Relaxed structures from a DFT study of Cr on In's site in InP (F-43m)

They can include metastable forms and reference structures, such as a clean host or a free molecule. Learned potentials proposed many of the starting structures, and made any amorphous part.

A periodic cell (CrIn127P128, charge +1, net moment 2 μB), relaxed in r2SCAN:
256
Lattice="-11.8135 11.8135 11.8135 11.8135 -11.8135 11.8135 11.8135 11.8135 -11.8135" pbc="T T T"
In 11.795 8.889 -8.889
In 8.889 11.795 -8.889
P 7.381 7.382 -7.382
P 13.283 7.413 -7.413
P 10.34 10.34 -7.381
P 7.413 13.284 -7.413
In 5.902 5.903 -5.903
In 11.809 5.923 -5.923
In 8.856 8.856 -5.904
In 5.922 11.81 -5.923
P 7.376 4.426 -4.426
P 13.288 4.443 -4.443
P 4.425 7.376 -4.426
P 10.336 7.384 -4.43
P 7.384 10.336 -4.43
P 4.442 13.289 -4.443
In 11.813 2.961 -2.961
In 17.716 2.957 -2.957
In 8.856 5.904 -2.953
In 14.766 5.91 -2.957
In 5.903 8.857 -2.953
In 2.96 11.814 -2.961
In 5.909 14.766 -2.957
In 2.957 17.717 -2.957
In 5.901 2.947 -2.947
In 2.947 5.902 -2.947
In 11.812 8.859 -2.949
In 8.859 11.813 -2.949
P 7.387 1.477 -1.477
P 13.286 1.48 -1.48
P 19.194 1.473 -1.473
P 4.4 4.4 -1.47
P 10.337 4.431 -1.478
P 16.243 4.429 -1.477
P 1.476 7.388 -1.477
P 7.37 7.371 -1.475
P 13.291 7.382 -1.475
P 4.431 10.338 -1.478
P 10.333 10.333 -1.474
P 1.48 13.287 -1.48
P 7.382 13.292 -1.476
P 4.429 16.243 -1.477
P 1.473 19.194 -1.473
P 1.352 1.352 -1.352
Cr 0 0 0
In 5.917 0 0
In 11.813 0 0
In 17.708 0 0
In 2.924 2.924 0.018
In 8.864 2.954 0.001
In 14.762 2.954 -0.001
In -0.001 5.918 0
In 5.89 5.891 0.004
In 11.813 5.907 0
In 2.954 8.865 0.001
In 8.852 8.853 0
In -0.001 11.813 0
In 5.906 11.813 0
In 2.954 14.762 -0.001
In -0.001 17.709 0
P 1.351 -1.352 1.352
P -1.352 1.352 1.352
P 7.387 -1.477 1.477
P 13.286 -1.48 1.48
P 19.194 -1.474 1.473
P 4.432 1.474 1.474
P 10.339 1.48 1.48
P 16.238 1.477 1.477
P 1.473 4.433 1.474
P 7.383 4.429 1.478
P 13.288 4.431 1.478
P -1.477 7.388 1.477
P 4.429 7.384 1.477
P 10.335 7.382 1.476
P 1.48 10.34 1.48
P 7.381 10.335 1.476
P -1.481 13.287 1.48
P 4.431 13.289 1.478
P 1.476 16.239 1.477
P -1.474 19.194 1.474
In 5.902 -2.947 2.947
In 2.924 0.018 2.924
In 0.018 2.924 2.924
In 17.724 2.947 2.947
In -2.948 5.902 2.947
In 11.814 8.859 2.949
In 8.859 11.814 2.949
In 2.947 17.725 2.947
In 11.813 -2.961 2.961
In 17.717 -2.958 2.957
In 8.864 0.001 2.954
In 14.762 -0.001 2.954
In 5.909 2.958 2.958
In 11.813 2.961 2.961
In 2.957 5.91 2.958
In 8.86 5.91 2.957
In 14.769 5.904 2.953
In 0 8.865 2.954
In 5.909 8.861 2.957
In -2.962 11.814 2.961
In 2.96 11.813 2.961
In -0.001 14.762 2.954
In 5.903 14.77 2.953
In -2.958 17.717 2.957
P 7.376 -4.426 4.426
P 13.288 -4.443 4.443
P 4.4 -1.47 4.4
P 10.337 -1.478 4.431
P 16.243 -1.478 4.429
P 1.473 1.474 4.433
P 7.383 1.477 4.429
P 13.289 1.478 4.431
P -1.471 4.4 4.4
P 4.431 4.432 4.432
P 10.337 4.443 4.443
P 16.25 4.426 4.426
P -4.426 7.376 4.426
P 1.477 7.384 4.429
P 7.387 7.388 4.437
P 13.29 7.384 4.43
P -1.479 10.338 4.432
P 4.442 10.338 4.443
P 10.336 10.337 4.426
P -4.443 13.289 4.443
P 1.478 13.289 4.432
P 7.384 13.291 4.43
P -1.478 16.243 4.429
P 4.425 16.25 4.426
In 5.902 -5.903 5.903
In 11.809 -5.923 5.923
In 8.856 -2.953 5.904
In 14.766 -2.957 5.91
In 2.947 -2.947 5.902
In -0.001 0 5.918
In 5.89 0.004 5.891
In 11.813 0 5.907
In -2.948 2.947 5.902
In 2.957 2.957 5.91
In 8.86 2.957 5.91
In 14.77 2.953 5.904
In -5.904 5.903 5.903
In 0.003 5.891 5.891
In 5.91 5.91 5.911
In 11.817 5.923 5.923
In -2.953 8.857 5.904
In 2.956 8.861 5.91
In 8.866 8.866 5.911
In -5.923 11.81 5.923
In -0.001 11.813 5.907
In 5.922 11.817 5.923
In -2.957 14.766 5.91
In 2.952 14.77 5.904
P 7.381 -7.382 7.382
P 13.283 -7.413 7.413
P 4.425 -4.426 7.377
P 10.336 -4.43 7.384
P 1.476 -1.477 7.388
P 7.37 -1.476 7.371
P 13.291 -1.476 7.382
P -1.477 1.477 7.388
P 4.429 1.477 7.384
P 10.335 1.475 7.382
P -4.426 4.426 7.377
P 1.477 4.429 7.384
P 7.387 4.437 7.388
P 13.29 4.43 7.384
P -7.382 7.382 7.382
P -1.476 7.371 7.371
P 4.436 7.388 7.388
P 10.343 7.413 7.413
P -4.431 10.336 7.384
P 1.475 10.335 7.382
P 7.413 10.343 7.413
P -7.414 13.284 7.413
P -1.476 13.292 7.382
P 4.429 13.291 7.384
In 11.795 -8.889 8.89
In 8.856 -5.904 8.856
In 5.903 -2.953 8.857
In 11.812 -2.949 8.859
In 2.954 0.001 8.865
In 8.852 -0.001 8.853
In 11.814 2.949 8.859
In 0 2.954 8.865
In 5.909 2.956 8.861
In -2.953 5.904 8.857
In 2.956 5.91 8.861
In 8.866 5.911 8.866
In -5.904 8.856 8.856
In -0.001 8.852 8.853
In 5.911 8.866 8.866
In 11.831 8.889 8.89
In -8.89 11.796 8.889
In -2.95 11.813 8.859
In 2.948 11.814 8.859
In 8.889 11.832 8.889
P 10.339 -7.381 10.34
P 7.384 -4.43 10.336
P 4.431 -1.478 10.338
P 10.333 -1.474 10.333
P 1.48 1.48 10.34
P 7.381 1.475 10.335
P -1.479 4.431 10.338
P 4.442 4.443 10.338
P 10.336 4.425 10.337
P -4.431 7.384 10.336
P 1.475 7.382 10.335
P 7.413 7.413 10.343
P -7.382 10.34 10.34
P -1.474 10.333 10.333
P 4.425 10.337 10.337
P 10.461 10.462 10.462
In 8.889 -8.89 11.796
In 5.922 -5.923 11.81
In 2.96 -2.961 11.814
In 8.859 -2.949 11.813
In -0.001 0 11.814
In 5.906 0 11.814
In 8.859 2.949 11.814
In -2.962 2.961 11.814
In 2.96 2.961 11.813
In -5.923 5.923 11.81
In -0.001 5.907 11.814
In 5.922 5.922 11.817
In -8.89 8.889 11.796
In -2.95 8.859 11.813
In 2.948 8.859 11.814
In 8.889 8.889 11.832
P 7.413 -7.414 13.284
P 4.442 -4.443 13.289
P 1.48 -1.48 13.287
P 7.381 -1.476 13.292
P -1.481 1.48 13.287
P 4.431 1.478 13.289
P -4.443 4.443 13.289
P 1.478 4.431 13.289
P 7.384 4.43 13.291
P -7.414 7.413 13.284
P -1.476 7.382 13.292
P 4.429 7.384 13.291
In 5.909 -2.957 14.766
In 2.954 -0.001 14.763
In -0.001 2.954 14.762
In 5.903 2.953 14.77
In -2.957 5.91 14.766
In 2.952 5.904 14.77
P 4.429 -1.477 16.244
P 1.476 1.477 16.239
P -1.478 4.429 16.243
P 4.425 4.426 16.251
In 2.957 -2.957 17.717
In -0.001 0 17.709
In 2.947 2.947 17.725
In -2.958 2.957 17.717
P 1.473 -1.473 19.195
P -1.474 1.474 19.194

A periodic cell (CrIn127P128, net moment 3 μB), relaxed in r2SCAN:
256
Lattice="-11.8135 11.8135 11.8135 11.8135 -11.8135 11.8135 11.8135 11.8135 -11.8135" pbc="T T T"
P 10.337 10.338 -7.397
In 5.905 5.906 -5.905
In 8.862 8.863 -5.917
P 7.386 4.431 -4.43
P 13.287 4.444 -4.444
P 4.43 7.386 -4.431
P 10.338 7.388 -4.437
P 7.388 10.339 -4.437
P 4.444 13.288 -4.444
In 5.911 2.956 -2.951
In 11.814 2.963 -2.961
In 2.955 5.911 -2.951
In 8.864 5.911 -2.957
In 14.767 5.912 -2.959
In 5.91 8.864 -2.957
In 11.815 8.863 -2.957
In 2.962 11.815 -2.961
In 8.862 11.816 -2.957
In 5.911 14.767 -2.959
In 17.722 2.952 -2.949
In 2.951 17.722 -2.949
P 7.389 1.479 -1.477
P 13.287 1.483 -1.479
P 19.195 1.471 -1.471
P 10.339 4.435 -1.478
P 16.242 4.432 -1.478
P 4.451 4.451 -1.481
P 1.478 7.389 -1.477
P 7.393 7.393 -1.479
P 13.291 7.386 -1.478
P 4.435 10.34 -1.478
P 10.339 10.34 -1.478
P 1.482 13.287 -1.479
P 7.385 13.291 -1.478
P 4.431 16.243 -1.478
P 1.471 19.196 -1.471
P 1.448 1.448 -1.333
In 5.912 0.005 0.002
In 11.813 0 -0.001
In 2.983 2.983 0
In 8.864 2.957 0
In 14.764 2.957 0.001
In 0.004 5.912 0.002
In 5.921 5.921 0.004
In 11.814 5.911 0.002
In 2.957 8.864 0
In 8.866 8.866 0.002
In -0.001 11.814 -0.001
In 5.911 11.815 0.002
In 2.957 14.764 0.001
P 1.347 -1.348 1.349
P -1.348 1.347 1.349
P 7.386 -1.478 1.475
P 13.286 -1.48 1.479
P 4.441 1.488 1.473
P 10.339 1.48 1.479
P 16.239 1.478 1.475
P 1.488 4.441 1.473
P 7.39 4.436 1.48
P 13.29 4.435 1.481
P 4.435 7.391 1.48
P 10.34 7.388 1.481
P 1.479 10.34 1.479
P 7.387 10.34 1.481
P -1.481 13.287 1.479
P 4.435 13.29 1.481
P 1.477 16.24 1.475
In 5.897 -2.948 2.947
In 2.91 0.009 2.89
In 20.716 -0.009 2.89
In 0.008 2.91 2.89
In 17.729 2.948 2.947
In -2.948 5.898 2.947
In 2.947 17.729 2.947
In -0.009 20.716 2.89
In 11.813 -2.96 2.959
In 17.712 -2.957 2.956
In 8.863 -0.001 2.952
In 14.763 0.001 2.952
In 5.913 2.957 2.956
In 11.813 2.96 2.959
In 2.957 5.914 2.956
In 8.864 5.912 2.96
In 14.768 5.91 2.96
In -0.002 8.863 2.952
In 5.911 8.865 2.96
In 11.815 8.863 2.961
In -2.961 11.814 2.959
In 2.96 11.813 2.959
In 8.862 11.816 2.961
In 0 14.764 2.952
In 5.909 14.769 2.96
In -2.958 17.713 2.956
P 7.375 -4.426 4.426
P 13.286 -4.439 4.442
P 4.397 -1.463 4.39
P 10.337 -1.478 4.431
P 16.24 -1.475 4.429
P 1.475 1.476 4.416
P 7.386 1.476 4.429
P 13.289 1.479 4.431
P 19.229 1.463 4.39
P -1.463 4.398 4.39
P 4.432 4.433 4.43
P 10.34 4.439 4.442
P 16.251 4.426 4.426
P -4.427 7.376 4.426
P 1.475 7.387 4.429
P 7.387 7.388 4.438
P 13.292 7.389 4.442
P -1.479 10.338 4.431
P 4.439 10.34 4.442
P 10.339 10.34 4.44
P -4.44 13.287 4.442
P 1.478 13.29 4.431
P 7.389 13.293 4.442
P -1.476 16.24 4.429
P 4.426 16.251 4.426
P 1.462 19.229 4.39
In 5.905 -5.906 5.906
In 11.812 -5.92 5.925
In 8.855 -2.954 5.905
In 14.765 -2.952 5.908
In 2.946 -2.946 5.887
In -0.001 0 5.893
In 5.886 -0.001 5.884
In 11.813 0 5.907
In 17.739 0.001 5.884
In -2.947 2.946 5.887
In 2.95 2.951 5.896
In 8.86 2.952 5.908
In 14.77 2.954 5.905
In -5.906 5.906 5.906
In -0.001 5.887 5.884
In 5.907 5.908 5.909
In 11.814 5.92 5.925
In -2.954 8.856 5.905
In 2.952 8.861 5.908
In 8.862 8.863 5.918
In -5.92 11.812 5.925
In -0.001 11.814 5.907
In 5.919 11.815 5.925
In -2.953 14.766 5.908
In 2.953 14.771 5.905
In 0 17.74 5.884
P 7.382 -7.382 7.388
P 13.288 -7.401 7.411
P 4.422 -4.423 7.371
P 10.333 -4.429 7.386
P 1.475 -1.475 7.375
P 7.369 -1.475 7.37
P 13.29 -1.475 7.384
P -1.476 1.475 7.375
P 4.425 1.474 7.377
P 10.336 1.475 7.384
P -4.424 4.423 7.371
P 1.474 4.425 7.377
P 7.382 4.427 7.383
P 13.292 4.429 7.386
P -7.383 7.382 7.387
P -1.475 7.369 7.37
P 4.427 7.383 7.383
P 10.338 7.402 7.411
P -4.43 10.334 7.386
P 1.474 10.336 7.384
P 7.401 10.339 7.411
P -7.402 13.288 7.411
P -1.475 13.291 7.384
P 4.429 13.293 7.386
In 11.833 -8.889 8.914
In 8.861 -5.909 8.865
In 5.901 -2.954 8.855
In 11.811 -2.95 8.861
In 2.95 -0.002 8.856
In 8.85 -0.002 8.853
In 5.902 2.949 8.857
In -0.003 2.951 8.856
In 11.814 2.95 8.861
In -2.954 5.902 8.855
In 2.949 5.903 8.857
In 8.857 5.902 8.862
In -5.909 8.861 8.864
In -0.002 8.85 8.853
In 5.902 8.858 8.862
In 11.793 8.889 8.915
In -8.89 11.834 8.914
In -2.951 11.812 8.861
In 2.95 11.815 8.861
In 8.889 11.793 8.915
P 10.342 -7.382 10.343
P 7.381 -4.429 10.335
P 4.427 -1.478 10.336
P 10.33 -1.474 10.335
P 1.473 1.474 10.335
P 7.378 1.474 10.336
P -1.478 4.428 10.336
P 4.42 4.42 10.334
P 10.334 4.424 10.337
P -4.43 7.382 10.335
P 1.473 7.378 10.336
P 7.362 7.362 10.333
P -7.383 10.342 10.343
P -1.474 10.331 10.335
P 4.424 10.335 10.337
P 10.365 10.365 10.48
In 8.905 -8.906 11.809
In 5.923 -5.923 11.813
In 2.958 -2.959 11.816
In 8.856 -2.951 11.814
In -0.001 0 11.817
In 5.902 -0.001 11.815
In 2.947 2.947 11.816
In 8.856 2.949 11.814
In -2.96 2.959 11.816
In -5.924 5.923 11.813
In -0.002 5.902 11.815
In 5.892 5.892 11.817
In 11.808 5.901 11.815
In 8.83 8.83 11.814
In -8.906 8.906 11.809
In -2.951 8.856 11.815
In 2.949 8.856 11.814
In 5.901 11.809 11.815
P 7.414 -7.414 13.279
P 4.44 -4.441 13.291
P 10.335 -4.426 13.289
P 1.479 -1.479 13.293
P 7.377 -1.477 13.294
P -1.48 1.479 13.293
P 4.425 1.473 13.294
P -4.441 4.441 13.291
P 1.473 4.425 13.294
P 7.377 4.423 13.293
P -7.415 7.414 13.279
P -1.477 7.378 13.294
P 4.422 7.378 13.293
P 10.325 7.372 13.287
P 7.372 10.325 13.287
In 5.903 -2.955 14.774
In 2.95 -0.002 14.775
In 5.901 2.949 14.773
In -0.003 2.951 14.775
In -2.956 5.904 14.774
In 2.948 5.902 14.773
P 7.38 7.381 16.243
P 4.424 -1.479 16.255
P 1.473 1.474 16.254
P -1.48 4.424 16.255
P 4.425 4.426 16.251
In 2.944 -2.944 17.745
In -0.001 0 17.739
In -2.945 2.944 17.745
In 2.95 2.951 17.732
P 1.467 -1.468 19.233
P -1.468 1.468 19.233
Cr 0 0 23.528

A periodic cell (CrIn127P128, charge -1, net moment 4 μB), relaxed in r2SCAN:
256
Lattice="-11.8135 11.8135 11.8135 11.8135 -11.8135 11.8135 11.8135 11.8135 -11.8135" pbc="T T T"
P 10.343 10.344 -7.436
In 5.909 5.909 -5.908
In 8.875 8.876 -5.944
P 7.386 4.432 -4.431
P 13.286 4.439 -4.44
P 4.432 7.387 -4.431
P 10.337 7.393 -4.448
P 7.393 10.337 -4.448
P 4.438 13.287 -4.44
In 5.906 2.957 -2.952
In 11.814 2.961 -2.957
In 2.956 5.907 -2.952
In 8.865 5.917 -2.963
In 14.763 5.912 -2.959
In 5.916 8.866 -2.963
In 11.814 8.866 -2.968
In 2.96 11.815 -2.957
In 8.866 11.815 -2.968
In 5.912 14.764 -2.96
In 17.719 2.951 -2.946
In 2.95 17.72 -2.946
P 7.387 1.479 -1.475
P 13.288 1.482 -1.476
P 19.19 1.484 -1.469
P 10.338 4.439 -1.48
P 16.236 4.437 -1.479
P 4.45 4.451 -1.477
P 1.479 7.387 -1.475
P 7.395 7.396 -1.48
P 13.286 7.391 -1.482
P 4.438 10.339 -1.48
P 10.34 10.341 -1.483
P 1.481 13.288 -1.476
P 7.39 13.287 -1.482
P 4.437 16.237 -1.479
P 1.484 19.191 -1.469
P 1.438 1.439 -1.335
Cr -0.001 0.001 0.001
In 5.904 0 0.001
In 11.813 0 0.001
In 17.722 0 0.001
In 2.964 2.964 -0.018
In 8.861 2.96 -0.001
In 14.765 2.96 0.003
In -0.001 5.905 0.001
In 5.92 5.921 0.001
In 11.813 5.915 0.001
In 2.959 8.862 -0.001
In 8.868 8.868 0.001
In -0.001 11.813 0.001
In 5.915 11.813 0.001
In 2.959 14.765 0.003
In -0.001 17.722 0.001
P 4.436 1.484 1.471
P 10.338 1.482 1.477
P 16.239 1.479 1.476
P 1.484 4.436 1.471
P 7.389 4.437 1.48
P 13.288 4.439 1.481
P 4.437 7.39 1.48
P 10.34 7.391 1.484
P 1.481 10.339 1.477
P 7.39 10.34 1.484
P 4.438 13.288 1.481
P 1.479 16.24 1.476
In 2.914 -0.032 2.871
In 20.712 0.032 2.871
In -0.033 2.914 2.871
In 5.906 2.951 2.948
In 2.95 5.907 2.948
In 0.032 20.713 2.871
In 8.861 -0.001 2.951
In 14.765 0.001 2.951
In 11.812 2.961 2.958
In 17.719 2.957 2.953
In 8.863 5.912 2.961
In 14.761 5.917 2.965
In -0.001 8.861 2.951
In 5.912 8.863 2.961
In 11.812 8.866 2.97
In 2.96 11.812 2.958
In 8.866 11.812 2.97
In 0 14.766 2.951
In 5.916 14.761 2.965
In 2.956 17.72 2.953
P 7.386 -4.432 4.432
P 13.286 -4.439 4.442
P 4.413 -1.469 4.399
P 10.338 -1.477 4.43
P 16.24 -1.477 4.428
P 1.469 1.47 4.378
P 7.386 1.477 4.428
P 13.288 1.477 4.43
P 19.213 1.469 4.399
P -1.469 4.413 4.399
P 4.43 4.431 4.424
P 10.34 4.439 4.442
P 16.24 4.432 4.432
P -4.433 7.387 4.432
P 1.476 7.386 4.428
P 7.388 7.389 4.441
P 13.289 7.393 4.449
P -1.478 10.338 4.43
P 4.438 10.34 4.442
P -4.439 13.287 4.442
P 1.477 13.289 4.43
P 7.393 13.29 4.449
P -1.478 16.241 4.428
P 4.432 16.24 4.432
P 1.468 19.214 4.399
P 10.34 10.341 4.453
In 5.909 -5.909 5.91
In 11.817 -5.921 5.929
In 2.951 -2.951 5.883
In 8.86 -2.954 5.908
In 14.767 -2.952 5.907
In -0.001 0 5.865
In 5.892 -0.004 5.886
In 11.813 0 5.907
In 17.734 0.004 5.886
In 2.937 2.937 5.87
In -2.952 2.951 5.883
In 8.859 2.952 5.907
In 14.765 2.954 5.908
In -5.91 5.909 5.91
In -0.005 5.892 5.886
In 5.903 5.904 5.905
In 11.809 5.921 5.929
In -2.955 8.861 5.908
In 2.952 8.859 5.907
In 8.862 8.862 5.932
In -5.922 11.817 5.929
In -0.001 11.813 5.907
In 5.921 11.809 5.929
In -2.953 14.768 5.907
In 2.953 14.766 5.908
In 0.003 17.735 5.886
P 7.382 -7.383 7.391
P 13.282 -7.4 7.416
P 4.424 -4.425 7.374
P 10.336 -4.427 7.387
P 1.472 -1.473 7.362
P 7.374 -1.473 7.373
P 13.29 -1.475 7.385
P -1.473 1.473 7.362
P 4.42 1.476 7.366
P 10.335 1.475 7.385
P -4.425 4.425 7.373
P 1.476 4.42 7.366
P 7.381 4.427 7.383
P 13.29 4.427 7.387
P -7.383 7.383 7.391
P -1.474 7.375 7.373
P 4.426 7.381 7.383
P 10.344 7.4 7.416
P -4.428 10.336 7.387
P 1.475 10.336 7.385
P 7.4 10.345 7.416
P -7.401 13.282 7.416
P -1.476 13.291 7.385
P 4.427 13.29 7.387
In 2.946 -0.001 8.845
In -0.002 2.947 8.845
In 11.845 -8.899 8.944
In 8.862 -5.907 8.867
In 5.901 -2.95 8.854
In 11.814 -2.952 8.864
In 8.852 -0.001 8.857
In 5.896 2.948 8.85
In 11.812 2.952 8.864
In -2.951 5.901 8.854
In 2.947 5.897 8.85
In 8.856 5.907 8.862
In -5.907 8.863 8.867
In -0.002 8.853 8.856
In 5.906 8.856 8.862
In 11.781 8.899 8.944
In -8.9 11.846 8.944
In -2.953 11.814 8.864
In 2.952 11.813 8.864
In 8.899 11.781 8.944
P 10.328 -7.377 10.344
P 7.376 -4.423 10.335
P 4.422 -1.473 10.331
P 10.331 -1.475 10.338
P 1.472 1.472 10.33
P 7.374 1.475 10.334
P -1.474 4.422 10.331
P 4.417 4.418 10.333
P 10.333 4.426 10.339
P -4.424 7.376 10.335
P 1.474 7.375 10.334
P 7.362 7.362 10.336
P -7.378 10.329 10.344
P -1.475 10.332 10.337
P 4.425 10.334 10.339
P 10.374 10.375 10.479
In 8.848 -8.849 11.833
In 5.892 -5.893 11.814
In 8.853 -2.952 11.816
In 2.944 -2.945 11.814
In -0.001 0 11.814
In 5.898 0 11.814
In -2.945 2.945 11.814
In 2.944 2.945 11.815
In 8.853 2.952 11.812
In -5.893 5.893 11.814
In -0.001 5.898 11.814
In 5.892 5.893 11.814
In -8.849 8.849 11.833
In 8.849 8.849 11.795
In -2.952 8.854 11.816
In 2.951 8.854 11.812
P 10.374 -10.374 13.15
P -10.375 10.375 13.15
P 7.362 -7.362 13.292
P 4.417 -4.418 13.295
P 10.333 -4.426 13.29
P 1.472 -1.473 13.298
P 7.374 -1.475 13.295
P -1.473 1.472 13.298
P 4.422 1.473 13.297
P 10.331 1.475 13.291
P -4.418 4.418 13.295
P 1.473 4.423 13.297
P 7.376 4.424 13.294
P -7.363 7.362 13.292
P -1.475 7.375 13.294
P 4.423 7.376 13.294
P 10.328 7.377 13.284
P -4.427 10.334 13.29
P 1.474 10.332 13.291
P 7.377 10.329 13.284
In 8.856 -5.906 14.767
In 5.896 -2.948 14.778
In 2.946 0.001 14.783
In 8.852 0.001 14.772
In 0.001 2.947 14.783
In 5.901 2.95 14.774
In -2.948 5.897 14.778
In 2.95 5.901 14.774
In 8.862 5.907 14.761
In -5.907 8.856 14.767
In 0.001 8.853 14.772
In 5.906 8.863 14.761
P 7.382 7.382 16.237
P 4.42 -1.476 16.263
P 1.472 1.473 16.266
P -1.477 4.42 16.263
P 4.424 4.425 16.255
In 2.951 2.951 17.745
In 2.937 -2.937 17.759
In -0.001 0 17.764
In -2.938 2.937 17.758
P 1.469 -1.47 19.251
P -1.47 1.47 19.25
